Formula & Space group & Case & Method & Remark & Result \\
\hline
B-tantala & - & ruthenium substitutional on tantalum (RuTa) & r²SCAN with HSE06 band edges & further charges may be stable & ZPL for capture of a valence-band hole (initial charge state -1) 2.61 eV; lattice relaxation energy for hole capture by the -1 charge state 0.65 eV; mean phonon energy of the q → q + 1 hole-capture transition with q = -1 88 meV; HR factor S, lower limit (h⁺ capture, charge state -1) 7.4; classical NMP hole-capture barrier (initial charge state -1) 1.47 eV; vertical emission energy for radiative hole capture by the -1 state 1.96 eV \\
orthorhombic rubidium tetracyanoplatinate (Rb2Pt(CN)4) & Imma, orthorhombic & (100) face, terminated by half a plane of Rb, with N beneath, from the bulk band edges & r²SCAN & - & electron affinity 2.20 eV \\
(Zn0.625Mg0.375)2PN3 & Cmc21, orthorhombic & substitutionally disordered alloy & r²SCAN & - & ΔEf -0.76 eV per atom \\
La2Rh2In & P4/mbm & (100) surface, ending in half a plane of In over Rh & r²SCAN & - & mean in-plane tensile surface stress 1.0 N/m \\